Calculated properties

La2I3Br3 (space group P-6) | r2SCAN+rVV10 | total magnetic moment per atom: 0.00 Bohr magnetons per atom
EuSe2 (space group P4/nmm) | r²SCAN | formation energy per atom: -1.58 eV per atom
Li2BeS2 (space group P-4m2) | r2SCAN+rVV10 | crystal density: 1.99 g/cm3 | energy above the lowest-energy combination of other phases: 128 meV per atom | E_coh per atom: 3.93 eV per atom
AgSbF8 (space group P-1) | r2SCAN+rVV10 | crystal density: 4.89 g/cm3 | energy above the lowest-energy combination of other phases: 14 meV per atom | E_coh per atom: 3.23 eV per atom
orthorhombic lanthanum gallate, (012)-oriented surface | r²SCAN | surface energy per unit area: 1.30 J m⁻²
dicalcium phosphate (space group C2) | GGA-PBEsol | formation energy per atom: -2.46 eV per atom; vs expt.: CaHPO4 (P-1): formation enthalpy = -435.2 kcal/mol (298 K)
MoB2P4 (space group R3m) | r²SCAN | formation energy per atom: -0.47 eV per atom
Ga-doped Ge (10^20.42 cm⁻³) grown at 700 °C | HSE (25% exact exchange in Si, 33% in Ge) | acceptor level above the valence band maximum: 0.00983 eV
MgSnCl6 (space group R-3), (10-11) surface | r2SCAN+rVV10 | surface energy per unit area: 0.30 J m⁻²
RbIn3Br4 (space group P-1), (01-1)-oriented surface | r2SCAN+rVV10 | surface energy per unit area: 0.21 J m⁻²
Si: the Si(001) surface with 1 Cl, 1 P and 4 H added, structure 0381b0 | Our DFT code (PBEsol) | energy relative to the initial configuration: -0.78 eV
CuAlO2 (dopant: Mg, doping density: 10^20/cm³, growth: 1100 °C at anion share 0.8 and Cu share 1) | VASP (PBEsol) | log₁₀ of the concentration of compensating charges in cm⁻³: 16.11 | solute supersaturation Δμ: -0.920 eV
Li2O (space group Fm-3m) | r²SCAN | crystal density: 2.08 g/cm3 | energy above the lowest-energy combination of other phases: -734 meV per atom | E_coh per atom: 3.98 eV per atom; vs expt.: density = 2 g/cm³ (293 K), cohesive energy = 1168 kJ/mol (atomization energy of the solid, per formula unit)
SrRh2Ge2 (space group I4/mmm), (105) surface | r²SCAN | surface energy per unit area: 1.17 J m⁻²
GdPt2 (space group Fd-3m), hydrogen in an interstitial position | r²SCAN | E_b of one added H atom: -0.38 eV | volume occupied by a single inserted H atom: 4.1 Å3 | ΔM_tot of the cell on adding one H atom: -14.17 μB
H/Sb-terminated Ge(111) (H:Sb = 2:1, ε = +0.7%) | GGA-PBEsol | energy change upon grafting: -0.192 eV per site